DFT results

PtAg3 (space group Pm-3m), (111) surface, 4.6 Å film by DFT-PBEsol => ⟨d<sub>NN</sub>⟩ 2.757 Å, vertical distance between the film's topmost and bottommost nuclei 2.423 Å, shortest interatomic contact 2.757 Å
ordered Hf<sub>0.5</sub>Ti<sub>0.5</sub>N(11-20) slab (space group P-6m2, No. 187), d<sub>slab</sub> = 6.1 Å by DFT-PBEsol => ⟨d<sub>NN</sub>⟩ 2.031 Å, vertical distance between the film's topmost and bottommost nuclei 4.586 Å, shortest interatomic contact 1.950 Å
wurtzite InN(10-10) slab, d<sub>slab</sub> = 12.3 Å by DFT-PBEsol => ⟨d<sub>NN</sub>⟩ 2.104 Å, vertical distance between the film's topmost and bottommost nuclei 10.21 Å, shortest interatomic contact 2.034 Å
BiRh, (10-10) surface slab, ~7 Å thick, outermost Bi replaced by Sn by DFT-PBE => ⟨d<sub>NN</sub>⟩ 2.689 Å, thickness between the outermost atoms 5.211 Å, distance from a substituted site to the nearest host atom in the film 2.661 Å
CuTa(11-20) slab (space group P-6m2, No. 187), d<sub>slab</sub> = 5.6 Å by DFT-PBE => ⟨d<sub>NN</sub>⟩ 2.593 Å, vertical distance between the film's topmost and bottommost nuclei 3.861 Å, shortest interatomic contact 2.516 Å
tetragonal Fe2As (space group P4/nmm), (100) surface, 9.2 Å film by DFT-PBE => ⟨d<sub>NN</sub>⟩ 2.434 Å, vertical distance between the film's topmost and bottommost nuclei 8.127 Å, shortest interatomic contact 2.345 Å
TiSi2-type Ge<sub>2</sub>Ti(010) slab, d<sub>slab</sub> = 10.8 Å by DFT-PBE => ⟨d<sub>NN</sub>⟩ 2.626 Å, vertical distance between the film's topmost and bottommost nuclei 9.905 Å, shortest interatomic contact 2.576 Å
CSSiZn (space group R3m, No. 160), two-dimensional crystal, 1 monolayer by PBE+D3(BJ) => ⟨d<sub>NN</sub>⟩ 1.955 Å, thickness between the outermost atoms 3.172 Å, cell length a 3.462 Å
AlN, (110) film, about 11 Å thick, with Ga for the outermost Al by DFT-PBEsol => ⟨d<sub>NN</sub>⟩ 1.871 Å, thickness between the outermost atoms 9.402 Å, distance from a substituted site to the nearest host atom in the film 1.831 Å
baddeleyite (O<sub>2</sub>Zr), (001) surface plane, d<sub>slab</sub> = 5.2 Å by DFT-PBEsol => ⟨d<sub>NN</sub>⟩ 1.983 Å, vertical distance between the film's topmost and bottommost nuclei 4.464 Å, shortest interatomic contact 1.969 Å
CrSe<sub>2</sub>Ti(10-10) slab (space group P-3m1, No. 164), d<sub>slab</sub> = 6.4 Å by DFT-PBE => ⟨d<sub>NN</sub>⟩ 2.546 Å, vertical distance between the film's topmost and bottommost nuclei 5.282 Å, shortest interatomic contact 2.517 Å
Ba<sub>2</sub>Pt<sub>3</sub>Sb<sub>3</sub>Sr(10-10) slab (space group R32, No. 155), d<sub>slab</sub> = 6.8 Å by DFT-PBEsol => ⟨d<sub>NN</sub>⟩ 2.782 Å, vertical distance between the film's topmost and bottommost nuclei 5.152 Å, shortest interatomic contact 2.565 Å